The point defect Tc(Al) in corundum (alumina) (charge +2, spin 1, about C1 symmetry, nucleus: Tc with 6 O at 1.85 to 1.99 Å, part of the defect and with the most spin) was studied in PBEsol on HSE06 geometries (remark: transition-metal guests' couplings missed their lab check; the orbital term is left out, and may be large), where its A_iso(⁹⁹Tc) equals -232 MHz and its technetium-99 anisotropic hyperfine coupling b (A∥ = a + 2b) equals 58.8 MHz. Tc at the Hf position in monoclinic hafnium(IV) oxide (charge -2, spin 1/2, about C1 symmetry, nucleus: Tc with 6 O at 2.07 to 2.33 Å, part of the defect and with the most spin) was studied in r2SCAN on HSE06 geometries (remark: transition-metal guests' couplings missed their lab check; the orbital term is left out, and may be large), where its A_iso(⁹⁹Tc) equals -429 MHz and its technetium-99 anisotropic hyperfine coupling b (A∥ = a + 2b) equals 68.5 MHz.